Simulation summary

germanium-I, complex of a Bi substitutional and a S substitutional, expt. lattice, q = -1, sym. Cs by DFT-PBEsol → average distance between the defect S and its 2 neighbouring Ge atoms in a supercell of 64 lattice sites sampled at a single k-point 2.308 Å
1L-SnTe in the SnS-type phase, zigzag strain: +2%, armchair axis: fixed, ions relaxed, initial structure: polar by r2SCAN+rVV10 (remark: not checked against measurements) → armchair 2D stress σ<sub>ac</sub> (positive = tensile) 0.33 N/m, 2D stress in the zigzag direction (tensile positive) 0.82 N/m
reaction TiCpCl3* + H* → TiCpCl2* + HCl* on Al-terminated Al3Ti(110) precovered with 17.1 H per nm², simulation cell of 1.4 nm² in the surface plane by optB88-vdW//rev-vdW-DF2 (remark: the same calculation in rev-vdW-DF2 missed its lab check on clean surfaces' barriers; the layer rearranges into a higher form than its reference, and a lower one may exist; the search may have missed a lower arrangement of the layer) → E<sub>a</sub> relative to separately adsorbed reactants 2.28 eV
monoclinic hafnia, complex of F replacing O and Sc replacing Hf, ground-state structure at each charge state q by HSEsol (remark: the supercell may bias an open shell's anisotropy; not checked against measurements) → strain derivative of the defect formation energy, dE_f/dε, for biaxial tension in the (001) plane, q = +1, E<sub>F</sub> at the VBM -6 meV/%, strain derivative of the defect formation energy under uniaxial tension along [100], charge state +1, Fermi level at the VBM 12 meV/%
oxygen vacancy close to the interface between amorphous SiO<sub>2</sub> and (010) β-Ga<sub>2</sub>O<sub>3</sub>, 0.9 Å into β-Ga<sub>2</sub>O<sub>3</sub> from interface 1, site bonded to 3 Ga by DFT (r2SCAN) (remark: one site in one model; the same calculation in HSE06 missed its lab check) → ε(+2/0) − E<sub>VBM</sub>(β-Ga<sub>2</sub>O<sub>3</sub>) 1.90 eV
GaAs (F-43m) with Sn on 6.25% of the As sites (1.4×10²¹ cm⁻³), periodic array of neutral dopants, at the undoped r2SCAN lattice, no spin-orbit coupling by HSE06 on r2SCAN geometries (remark: this method missed its lab check) → theoretical Δ(E<sub>C</sub> − E<sub>V</sub>) on doping for the host-like band edges -0.204 eV
glassy CaMgSi<sub>2</sub>O<sub>6</sub>, reaction Ca-O + HF → Ca-F + H-O of one molecule with one Ca-O bond, at one typical 2.43 Å bond of the attacked CaO7 unit, leaving-group O attached to 1 Si and 3 Ca, its other bonds at 105°, 110° and 117° to this one by transition-state theory on r2SCAN+rVV10 (remark: not checked against measurements; a learned potential made the glass; other bonds change too; the search is unsure in glasses with a metal; no tunnelling or back reaction) → common logarithm of the rate constant in s⁻¹ at T = 400 °C, given a molecule neighboring the bond 7.2, log₁₀ k<sub>eff</sub> (effective rate per bond in s⁻¹, equilibrium with 1 bar gas, 400 °C) 4.6, common logarithm of the rate constant in s⁻¹ at T = 900 °C, given a molecule neighboring the bond 9.9, log₁₀ k<sub>eff</sub> (effective rate per bond in s⁻¹, equilibrium with 1 bar gas, 900 °C) 5.0
F⁻-mediated splitting of SiF<sub>3</sub>-OSi(OH)<sub>3</sub> (SiO<sub>2</sub> model cluster) at its Si–O bond under aqueous conditions, explicit solvation by 2 further H2O, 1 mol dm⁻³ etchant, by an associative mechanism by LC-ωPBE-D3(BJ)/SMD//B3LYP-D4 (remark: this method missed its lab check; no saddle was found, so a constrained structure stands in for it) → ΔG of TS1 for Si-F bond formation at 25 °C with respect to the separate reactants 8.8 kJ/mol
a-GaZnO (Ga:Zn = 1:1), O atom (bonded to 2 Ga and 2 Zn at 1.85 to 2.15 Å) (the higher in coupling of 2 such), sample 3, generated by quenching, no defect introduced by DFT (r2SCAN) (remark: such values missed their lab check; a learned potential made the glass) → ¹⁷O NMR quadrupolar coupling parameter C_Q 2.30 MHz, asymmetry parameter η of the electric field gradient tensor 0.87
amorphous In-Ga-Zn oxide (In:Ga:Zn = 4:1:1), O atom (neighbours In at 2.09 Å (which has 6 O), In at 2.10 Å (5 O), In at 2.11 Å (6 O)), defect-free, quenched sample 5, 1 eV broadening, energy scale calibrated to ZnO's measured peak by r2SCAN with a full core hole (remark: not checked against measurements; a learned potential made the glass) → maximum cross-section σ<sub>max</sub> of the 1st of 2 O K-edge absorption peaks 1.13 Mb, O K-edge absorption cross section at the 2nd of 2 peaks 0.77 Mb
bare Al(111) slab, surface Al atom (bonded to 6 Al, and to N of the adsorbate; 0.6 Å above the adsorbate-free surface's top heavy atom; one of 2 alike) beside intact adsorbed Zr(NMe2)4, θ = 0.91 nm⁻² by PBEsol ΔSCF on r2SCAN+rVV10 geometries (remark: its lab check passed, but had no case like this) → binding energy of the Al 2p3/2 photoemission line (zero at the Fermi level, calibrated using one measured line) 72.94 eV, Al 2p3/2 binding energy shift relative to the substrate peak 0.30 eV
amorphous Ga-Zn oxide (Ga:Zn = 2:1), Ga atom (bonded to 4 O; 3.57 Å from the defect) at an O vacancy (charge 0; the missing O was bonded to 3 Ga; nearest metals Ga at 1.6 Å, Ga at 1.7 Å, Zn at 3.4 Å, Zn at 3.4 Å and Ga at 3.5 Å) by DFT (r2SCAN) (remark: not checked against measurements; a learned potential made the glass; includes a lasting rearrangement of the glass; with the core hole its sign may differ) → initial-state Ga 1s core-level binding energy shift relative to the Ga average in the defect-free film 0.03 eV, initial-state Ga 1s core-level shift (CLS) from the same atom's binding energy in the pristine structure 0.10 eV
α-cristobalite SiO2(101) with 4.9 single silanols per nm², band of the bend of OH bonded to Si (mixed with the Si-O stretch of OH bonded to Si; motion of the slab's own bonds; 2 modes per cell) at the reacting site before the step O-H* + SiMe3(NEt2) → O-SiMe2(NEt2)* + CH4, 1.6 nm² cell by DFT-PBEsol (remark: such values missed their lab check in r2SCAN+rVV10) → intensity-weighted average harmonic wavenumber 991 1/cm
ordered Hf<sub>0.5</sub>Zr<sub>0.5</sub>O<sub>2</sub> [Pc, no. 7], complex of Si replacing Hf and an O vacancy, O site, 2 Hf + 1 Zr neighbours at a mean 2.11 Å, net moment 0 μB at charge +2 and 1 μB at charge +1 by DD-r2SCAN (remark: one charge is never the lowest (negative U); the host also self-traps holes; such barriers missed their lab check, and real ones can be far lower) → Marcus hole-capture barrier, q = +1 2.11 eV
amorphous In2O3, In atom (bonded to 6 O; 3.47 Å from the defect) at an O vacancy holding one H (charge +1; as H on metal; the missing O was bonded to 4 In; nearest metals In at 2.0 Å, In at 2.1 Å, In at 2.2 Å, In at 2.9 Å and In at 3.5 Å) by DFT (r2SCAN) (remark: such values missed their lab check, which had only other elements; a learned potential made the glass) → quadrupole coupling constant C_Q of ¹¹⁵In 316 MHz, asymmetry parameter η of the electric field gradient tensor 0.12
decomposition of chemisorbed or physisorbed RuHCl3 to surface-bound RuCl3 and H on Al/Ru-terminated RuAl(110) by harmonic transition-state theory on RPBE//rev-vdW-DF2 → log10 of the forward rate constant in s⁻¹ at 200 °C 8.0, log10 of the forward rate constant in s⁻¹ at 300 °C 8.9, log10 of the forward rate constant in s⁻¹ at 400 °C 9.5, log10(k<sub>rev</sub>/s⁻¹) at 300 °C, per site at unit coverages 10.8
glassy ZnSnO<sub>3</sub>, reaction Sn-O + HF → Sn-F + H-O of one molecule with one Sn-O bond, at one 2 Å bond chosen for a low-energy saddle point, where the Sn under attack has 5 O neighbours and the leaving O has 2 Sn and 1 Zn, its other bonds lying at 126° and 132° to this one by r2SCAN+rVV10 (remark: a learned potential made the glass; the molecule falls apart with no barrier; the attacked bond doesn't fully break) → ZPE-corrected minus uncorrected reaction energy (both measured from the free gas and the empty glass) 0.11 eV
TiAlN2 [I41/amd], Cd migration by the vacancy mechanism, an ordered alloy, on N's site, paired with a vacancy of N by RPBE on r2SCAN geometries (remark: not checked against measurements) → solute–vacancy binding enthalpy at 0 K (positive when the pair is bound) 1.22 eV
vacancy-compensated Al-doped Pca2₁ Hf<sub>0.75</sub>Zr<sub>0.25</sub>O<sub>2</sub>, Al on 6.25% of cation sites and vacancies on 1.56% of O sites, fully relaxed at zero stress, one Hf<sub>23</sub>Zr<sub>7</sub>Al<sub>2</sub>O<sub>63</sub> special quasirandom structure, uniform switching path that exchanges the polar and spacer layers by DFT (LDA) (remark: the same calculation in r2SCAN+rVV10 missed its lab check; real films switch at far lower fields) → E<sub>c</sub> (intrinsic, max. path slope, forward) 9.3 MV/cm, intrinsic coercive field for backward switching, from the steepest slope of the energy path 6.9 MV/cm
scandium trialuminide [Pm-3m, no. 221], boron atoms inserted at random interstitial positions, mean over directions with stationary atoms, 2.9 defects for every 100 sites of the host lattice by PBEsol + Kubo-Greenwood (remark: not checked against measurements) → residual electrical resistivity 25.8 micro-ohm cm, specific residual resistivity of the defects ρ<sub>0</sub>/c 8.9 μΩ cm per % of sites
reaction Rh(Me-amd)(CO)2(g) + AlH3(N(CH3)3)(g) → Rh(s) + AlH2(Me-amd)(g) + N(CH3)3(g) + 2 CO(g) + 1/2 H2(g), Me-amd: N,N'-dimethylacetamidinate by r2SCAN+rVV10//rev-vdW-DF2 (remark: this method missed its lab check, putting depositions too far uphill) → E<sub>elec</sub>(products) − E<sub>elec</sub>(reactants) 0.55 eV, reaction free energy at 200 °C with each gas at 1 bar -1.26 eV, reaction free energy at 300 °C with each gas at 1 bar -1.60 eV, reaction free energy at 400 °C with each gas at 1 bar -1.94 eV
first transition state (TS1) along the pathway by which H<sub>3</sub>PO<sub>4</sub> breaks the Mo–O bond of MoO<sub>2</sub>(OH)-OMoO<sub>2</sub>OH (a cluster representing MoO<sub>3</sub>) in water, no further explicit waters, etchant at 1 mol/L, a path on which the metal first binds the new group; at this point: Mo-O forms by ωB97M-V/SMD//B3LYP-D4 → Wiberg bond index of the Mo–O bond to the leaving group 0.76, IAO charge on the central Mo atom 1.96 e, IAO charge on the leaving O -0.79 e, Wiberg bond index (WBI) for the incipient Mo–O bond 0.05
gas-phase oxidative addition Ru(cymene) + HF → RuH(cymene)F, cymene: p-cymene by PBE0-D3(BJ)//ωB97X-D3(BJ) (ωB97X-V for some structures) (remark: the same calculation in ωB97M-V missed its lab check on activation energies) → TS enthalpy relative to isolated reactants (triplet surface, T = 298 K) 20.8 kJ/mol
reaction Pt(CH3)3(Cp)* → Pt(CH3)3* + (Cp)* on Si-terminated PtSi(011) (axes b < a < c) precovered with 5.7 I per nm², simulation cell of 1.58 nm² in the surface plane by r2SCAN+rVV10//rev-vdW-DF2 (remark: the same calculation in rev-vdW-DF2 missed its lab check on clean surfaces' barriers; the surface itself rearranges; the layer rearranges into a higher form than its reference, and a lower one may exist) → E<sub>TS</sub> − E<sub>IS</sub>, with the adsorbed reactant as initial state 1.19 eV, apparent activation barrier, referenced to the gas-phase reactant 0.67 eV